Calculated properties

Calculations on Mg3Pd5Ag (P63/mcm) with r²SCAN yield a calculated VBM–CBM gap of 0.00 eV.
Calculations on triclinic H3BO3 (P-1) with HSE yield a calculated VBM–CBM gap of 8.18 eV.
Calculations on sulphohalite (Na6(SO4)2ClF) with HSE yield a calculated VBM–CBM gap of 6.72 eV.
With r²SCAN, we obtain for Sc4PdPt5 (C2/m) a calculated VBM–CBM gap of 0.00 eV.
With HSE, we obtain for EuCl4 (C2/m) a calculated VBM–CBM gap of 1.10 eV.
Calculations on MnP2O6 (C2/c) with HSE yield a calculated VBM–CBM gap of 5.55 eV.
Calculations on NaTl(BH4)2 (R-3m) with HSE yield a calculated VBM–CBM gap of 4.99 eV.
Calculations on SrB2TeO6 (R-3) with HSE yield a calculated VBM–CBM gap of 4.03 eV.
With r²SCAN+rVV10, we obtain for Cs8Sb2Po (Immm) a calculated VBM–CBM gap of 0.68 eV.
Calculations on LaYO2Te (I4mm) with HSE yield a calculated VBM–CBM gap of 2.26 eV.
Calculations on Mn2OF3 (C2/m) with HSE yield a calculated VBM–CBM gap of 0.06 eV.
Calculations on C4H11ClSi (Pna21) with HSE yield a calculated VBM–CBM gap of 6.82 eV.